compound  space group  method  remark  bulk modulus divided by modulus of rigidity  P-wave velocity V_P [km/s]  transverse sound velocity [km/s]  average sound velocity [km/s]  Debye temperature (Θ_D) [K]  minimum lattice thermal conductivity κ_min [W/(m K)]
YSn2Ge  P4/mmm, tetragonal  DFT-r2SCAN  metallic, and in good metals electrons carry most of the heat  3.09  3.74  1.78  2.00  207  0.49
Mg14CoVO16  Pmmm, orthorhombic  r²SCAN+U  -  1.32  9.34  5.74  6.33  894  2.6
YRh2B  P6222  DFT-r2SCAN  metallic, and in good metals electrons carry most of the heat  3.45  5.35  2.45  2.76  330  0.92
monoclinic BaBiO3  C2/m, monoclinic  DFT-r2SCAN  -  2.57  4.78  2.42  2.71  317  0.82
AgVO3·H2O  Pnma, orthorhombic  r²SCAN+rVV10  -  1.86  3.51  1.96  2.18  287  0.80
Pd5HgP  P4/mmm, tetragonal  DFT-r2SCAN  metallic, and in good metals electrons carry most of the heat  3.36  4.45  2.05  2.31  275  0.76
KYb(BH4)4  C2/c, monoclinic  DFT-r2SCAN  -  1.78  2.41  1.37  1.52  202  0.57
La3IrAl3Si2  P-62m, hexagonal  DFT-r2SCAN  metallic, and in good metals electrons carry most of the heat  1.78  4.83  2.73  3.04  322  0.73
Ni3CuO  Pm-3m, cubic  DFT-r2SCAN  metallic, and in good metals electrons carry most of the heat  2.87  5.64  2.75  3.09  420  1.3
Sc3NiCu2Zn3  P-62m  DFT-r2SCAN  metallic, and in good metals electrons carry most of the heat  3.22  4.93  2.31  2.60  308  0.84
La5Ge3N  I4/mcm, tetragonal  DFT-r2SCAN  metallic, and in good metals electrons carry most of the heat  1.33  3.85  2.36  2.61  256  0.52
Nb4MoSe9S  R3m, rhombohedral  r²SCAN+rVV10  metallic, and in good metals electrons carry most of the heat  1.70  3.69  2.12  2.35  251  0.57